Computed values

Crystal, Symmetry, Case, Theory, Remark, Result
gas-phase ligand exchange Cu(P(CH3)3)(acac) + SiH2Cl2 → Cu(P(CH3)3)Cl + SiH2ClOC(CH3)(CHC(CH3)(O)), -, acac: acetylacetonate, ωB97X-D3(BJ), -, Cu-O distance (reacting bond in the first reactant) 1.99 Å; Cu-O Mayer bond order (reacting bond in the first reactant) 0.83; Hirshfeld charge on the Cu in the first reactant 0.29 e; Si-Cl distance (reacting bond in the second reactant) 2.04 Å; Si-Cl Mayer bond order (reacting bond in the second reactant) 1.18; Hirshfeld charge on the Si in the second reactant 0.35 e
amorphous Ta2O5 bearing 4.7 OH groups per square nanometer, -, "C atom (in C8H19N2Ta; bonded to N and 3 C) of the adsorbed product of the step O-H* + O-Ta(NtBu)(NEt2)2* → (O)2Ta(NtBu)(NEt2)* + HNEt2 (earlier: Ta(NtBu)(NEt2)3 binds at O-H and loses NEt2 as HNEt2), areal coverage of 0.79 per square nanometer", r2SCAN on r2SCAN+rVV10 geometries, "one small patch, and a learned potential made the glass; the surface is metastable, as it has a lower form; the product may have lower forms", "Bader charge of C (ground state) 0.50 e; Bader charge of C (with the core hole, counting its charge) -0.64 e; adsorbate's gain of Bader electrons with the core hole (which overstates the charge transfer) 0.15"
Al8SbAs7, F-43m, "I on Sb's site, an ordered alloy", DFT-r2SCAN, -, "distance from the I atom to its nearest neighbour, Al (charge 0) 2.75 Å; displacement of the I atom from the lattice site (charge 0) 0.03 Å"
interstitial O atom in the vicinity of the a-Al2O3/a-In3GaZn2O8 interface, -, "1.4 Å into amorphous Al2O3 from interface 2, bonded to 1 Al + 2 O at charge +2 and to 3 Al + 1 In at charge -2", DFT-HSE06, one site in one model; this method missed its lab check, isotropic O-17 hyperfine coupling of the atom with the most spin (charge state +1) -53.3 MHz
a-Al2O3/(-201) β-Ga2O3 heterostructure, -, Al atom (bonded to 5 O at 1.80 to 1.90 Å; 3.4 Å from the defect's centre; 4.0 Å into the amorphous Al2O3 from the interface) at an O vacancy (charge 0; 1.9 Å into the amorphous Al2O3 from the interface) in a stack, HSE06 ΔSCF, atoms' shifts narrowly missed their lab check; one small model of the interface; the glass has partly ordered; the frozen core made Al's shifts 12% off in test molecules, core-level Al 2p binding-energy shift (relative to the same atom without the defect) -0.11 eV
β-Si3N4(10-10) with 4.5 NH2 and 4.5 NH per nm², -, "C atom (bonded to 3 H and Al; C-Al 2.01 Å; one of 2 alike) of intact adsorbed AlMe3, coverage 0.76 per nm²", HSE06 ΔSCF on r2SCAN+rVV10 geometries, not checked against measurements, core-level C 1s binding-energy shift (relative to C bonded to 3 H and Al in gaseous AlMe3) -2.03 eV
monoclinic hafnia, "P21/c, #14", "tungsten dopant on a hafnium site paired with a scandium dopant on a hafnium site (W(Hf)–Sc(Hf)), charge -1, spin 1, about C1 symmetry, nucleus: Hf with 7 O at 2.04 to 2.24 Å, 3.41 Å from the atom with the most spin", PBEsol on HSE06 geometries, -, net spin on the atom (in its Voronoi cell) 0.008 electrons
amorphous indium-gallium oxide (1:1 In:Ga), -, "O atom (bonded to 2 In and 1 Ga at 1.86 to 2.20 Å), quenched, defect-free, sample ID 7", LAK on r2SCAN geometries, such values missed their lab check; a learned potential made the glass, quadrupole coupling C_Q of ¹⁷O 4.94 MHz
the reaction H2O* + O* → 2 OH* on Ni-terminated δ-Ni2Si(100) (axes b < a < c) precovered with 15.3 Si per nm², -, 1.05 nm² cell, optB88-vdW//rev-vdW-DF2, the same calculation in rev-vdW-DF2 missed its lab check on clean surfaces' barriers; a lower minimum lies just before the saddle; the top lies below the separated reactants or products, activation barrier from the separately adsorbed reactants -0.18 eV
titanium monocarbide, "Fm-3m, #225", "(111) cleavage, cleaved between atomic layers 1.25 Å apart, one surface C-terminated and the other Ti-terminated", r2SCAN+rVV10 on r2SCAN geometries, "not checked against measurements; r2SCAN probably overstates the clean faces' magnetism; the clean faces are a reconstruction, which may need heat to form", "relaxed work of separation (both faces together, in the 1×1 cell) 10.84 J/m²"
ordered Hf0.5Zr0.5O2, "Pc, #7", "hydrogen interstitial paired with a silicon dopant on a hafnium site (H(i)–Si(Hf)), polar orthorhombic phase, Hf and Zr in alternate (001) planes, charge 0, spin 1/2, about C1 symmetry, nucleus: Hf with 7 O at 2.09 to 2.28 Å, 3.17 Å from the atom with the most spin", r2SCAN on HSE06 geometries, this charge is never the stable one; the isotropic part lacks core polarization, isotropic ¹⁷⁷Hf hyperfine coupling a 4.95 MHz; axial ¹⁷⁷Hf hyperfine coupling b (A∥ = a + 2b) 0.50 MHz
amorphous InGaZnO4 generated with a cooling rate of 270 K/ps, -, "In atom (with a share of the trapped electrons; neighbours O at 2.11, 2.11 and 2.19 Å; nearest metal Ga at 2.62 Å; 1.33 Å from the defect) at an O vacancy with one H 2.7 Å away (charge -1; as H on metal; the missing O was bonded to 1 In, 1 Ga and 1 Zn; the metals nearest to the vacant site are In at 1.3 Å, Ga at 1.6 Å, Zn at 2.7 Å, In at 3.1 Å and Ga at 3.4 Å)", HSE06 on r2SCAN geometries, "such values missed their lab check, which had only other elements; a learned potential made the glass; metals trap two of the electrons, and in HSE06 such forms are almost never as stable as charge +1", quadrupole coupling C_Q of ¹¹⁵In -302 MHz; field-gradient asymmetry η 0.61
Hf(cyclo[CCHCHCHCH])(NH)Cl adsorbed on Hf/N-terminated HfN(100), -, -, RPBE//rev-vdW-DF2, the same calculation in rev-vdW-DF2 missed its lab check, "formation energy (against Hf(s), CH4(g), HCl(g), NH3(g) and H2(g)) 2.45 eV"
"amorphous multicomponent oxide with In, Ga and Zn cations in a mole ratio of 10:1:1", -, "In atom (bonded to 4 O; 3.67 Å from the defect) at an O vacancy with one H 3.1 Å away (charge -1; as H on metal; the missing O was bonded to 4 In; the metals nearest to the vacant site are In at 1.7 Å, In at 1.9 Å, In at 2.2 Å, In at 3.1 Å and In at 3.7 Å)", LAK on r2SCAN geometries, "such values missed their lab check, which had only other elements; a learned potential made the glass; it may ionize in a larger cell; metals trap two of the electrons, and in HSE06 such forms are almost never as stable as charge +1", quadrupole coupling C_Q of ¹¹⁵In 103 MHz
adsorbate-free Rh(111) surface, -, "ordered monolayer of C6H6O (R-OH → RO* + ½ H2, R = phenyl), areal density 4.02 nm⁻², 2-molecule supercell", rev-vdW-DF2, not checked against measurements, work function of the uncoated surface 5.45 eV
RhAl, Pm-3m, "Zn migration by the vacancy mechanism, on Al's site, paired with a vacancy of Al", RPBE on r2SCAN geometries, not checked against measurements, solute-vacancy binding energy (positive if they attract) -0.07 eV
second saddle point along the reaction path for Si–O bond rupture by HF in water-solvated Si(OH)F2-OSiH3 (cluster model for SiO2), -, "no further explicit waters, etchant at 1 mol/L, associative path; at this point: H transfer", ωB97M-V/SMD//B3LYP-D4, -, Si-O Wiberg bond order (bond to the leaving group) 0.46; intrinsic atomic orbital charge on the central Si 2.07 e; intrinsic atomic orbital charge on the leaving O -0.95 e
glassy Ta3N5, -, "reaction Ta-N + H2S → Ta-SH + H-N of one molecule with one Ta-N bond, for a single typical 2.09 Å bond, target Ta 5-fold coordinated by N, leaving N 4-fold by Ta at 97°, 99° and 148° to the bond", r2SCAN+rVV10, this method missed its lab check on reaction energies; a learned potential made the glass; other bonds change too; the search is unsure in glasses with a metal; the attacked bond doesn't fully break, "reaction energy (from the free gas and the empty glass, negative if favourable) 1.29 eV"
a 5-atom Nb cluster on Ag(111), -, unreacted with the surface, r2SCAN+rVV10, this method missed its lab check, energy of the heaped or upright form less the flat-lying form -0.07 eV
"AlN(0001) with every top Al capped, three quarters by NH2 and one quarter by NH3", -, "recoil ejection of Al(NH2) from the surface, recoil: 13.92 eV to whole Al(NH2), direction: outward normal, Al-N bonds to surface: 3, depth of group's Al below highest atom: 2.42 Å, cell: 1.00 nm², temperature: 0 K, one trajectory", r2SCAN molecular dynamics, "may be off, as the trajectory didn't conserve energy well", gain in potential energy (at 104.88 fs) 11.54 eV; gain in potential energy (at 158.88 fs) 11.00 eV; gain in potential energy (at 205.38 fs) 11.19 eV; gain in potential energy (at 238.38 fs) 11.16 eV; gain in potential energy (at 278.69 fs) 10.52 eV; gain in potential energy (at 327.78 fs) 11.48 eV
HfCpCl3 adsorbed on Si-terminated HfSi(210) (axes b < c < a), -, -, detailed balance with unit sticking on r2SCAN+rVV10//rev-vdW-DF2, the same calculation in rev-vdW-DF2 missed its lab check on binding energies, log10 of the desorption rate constant in s⁻¹ (200 °C) -6.5; log10 of the desorption rate constant in s⁻¹ (300 °C) -2.1; log10 of the desorption rate constant in s⁻¹ (400 °C) 0.9
bare Cu(111) slab, -, "F atom (bonded to Nb; F-Nb 1.84 Å) of intact adsorbed NbF5, areal coverage of 1.14 per square nanometer", r2SCAN ΔSCF on r2SCAN+rVV10 geometries, "not checked against measurements; a charge-transfer final state, so the main line may lie higher", "core-level F 1s binding-energy shift (relative to F bonded to Nb in gaseous NbF5, a mean over 5 such atoms, after adding the adsorbate-free surface's work function) -2.64 eV; final-state (screening) part of the F 1s shift (relative to F bonded to Nb in gaseous NbF5, a mean over 5 such atoms, after adding the adsorbate-free surface's work function) -2.73 eV"
single W interstitial in bond-switching amorphous SiO2 of ordinary density, -, "defect charge 0, ensemble average over cells", r2SCAN+rVV10 on r2SCAN geometries, not checked against measurements; the glass is a bond-switching model; a lower path may be missing; an electronic state is unsure, barrier to migrate 10 Å from its lowest site 3.64 eV
zinc-blende Ge0.5Si0.5, -, "gold dopant on a germanium site (Au(Ge)), modeled as ordered, q = +1 defects at 1E20/cm³, no phonon scattering by electrons or holes", PBEsol (partly with r2SCAN force constants) + T-matrix and Boltzmann transport, "the same calculation in r2SCAN missed its lab check on dopants that give free carriers; rough, as its electronic state depends on the k-points; the real, disordered material conducts heat much less well; the force constants are rough", lattice thermal conductivity at 300 K (free paths limited by boundaries to 20 nm) 6.06 W/(m K); lattice thermal conductivity at 300 K (free paths limited by boundaries to 100 nm) 10.2 W/(m K); lattice thermal conductivity at 300 K (free paths limited by boundaries to 1000 nm) 13.7 W/(m K)